When InGa2TeSe2 [P3m1] (at 1.5 GPa) is calculated with HSE06+D3, the lattice constant a is 3.916 Å, the c-axis length is 24.33 Å, the mass density is 5.546 g/cm³, the average nearest-neighbor distance ⟨d_NN⟩ is 2.551 Å, the shortest Se–neighbor distance in the first coordination shell is 2.500 Å and the first-shell Se bond distance (max.) is 2.606 Å.
When HfZr3Co4Fe4In4 [P-43m] is calculated with mBEEF (remark: doubtful: the gap is so narrow that the bands may be inverted), the hole effective mass m_h* harmonically averaged over directions is 0.223 m0.
When TaMo7 [P4/mmm] is calculated with TPSS, the DOS within ~0.2 eV of E_F is 0.524 states/eV per atom.
When C17H15NO4 [P1] (-2% biaxial strain in the (001) plane) is calculated with B3LYP, the theoretical band gap is 3.69 eV.
We ran MACE-MPA-0 (machine-learned potential) on chalcopyrite AgAlSe2 (+1% uniaxial strain along [001], other dimensions held) and found that its E_strain is 0.441 meV/atom and its σ_uniaxial (tensile > 0) is 0.558 GPa.
We ran PET-OMat-S (machine-learned potential) on Ta2MoO8 [Cmm2] (+4.5% shear strain between [010] and [001]) (remark: doubtful: the cells may differ in a second way, such as a distortion that only some of them made, so their differences needn't come from the stated change) and found that its E_strain is 4.380 meV/atom.
When YAgSe2 [P-42_1m] is calculated with DFT-PBEsol (remark: doubtful), the static ε_r is 18.1.
When ReFeAl [I4mm] is calculated with SevenNet-l3i5 (machine-learned potential) (remark: doubtful: it relaxed to a cell whose proportions differ from the given one's by over 8%), the single-crystal elastic constant C44 is 92.58 GPa, the Poisson's ratio ν_H in the Hill approximation is 0.326, the aggregate compressional wave velocity V_P is 4.354 km/s, the polycrystalline transverse sound velocity is 2.212 km/s and the θ_D from elastic constants is 315.5 K.
We ran DFT-PBEsol on ScNbO4 [I41/amd] and found that its electron band mass is 0.96 m0.
When Sn7S5Se2 [C2/m] (on the lattice of Cd7S5Se2) is calculated with DFT-PBEsol, the DOS within ~0.4 eV of E_F is 0.138 states/eV per atom.
We ran DFT-r2SCAN on Ba2IrNiZn6 [R-3m] and found that its lattice constant a is 6.670 Å, its c-axis length is 16.78 Å, its mass density is 7.075 g/cm³, its average nearest-neighbor distance ⟨d_NN⟩ is 2.568 Å, its shortest Ni–neighbor distance in the first coordination shell is 2.356 Å and its first-shell Ni bond distance (max.) is 2.356 Å.
When La2Se2HF [P-6m2] is calculated with DFT (LDA), the electron band mass is 0.35 m0.
When unstrained Nb3B4 (Immm) is measured, the band gap is 0 eV (metallic, no gap). We ran v2-sregTM on Nb3B4 [Immm] (+0.8% biaxial strain in the (010) plane) and found that its theoretical band gap is 0.00 eV.
When LiScPb2O6 [R3] (on the lattice of LiTiPb2O6) is calculated with DFT-PBEsol, the theoretical E_g (direct) is 1.242 eV.
We ran LAK on SrMg3SnN4 [Cm] and found that its volume is 14.3 Å3/atom.
When ordered Si0.4Ge0.6 [R3m] is calculated with DFT-r2SCAN, the formation enthalpy is 0.01 eV/atom.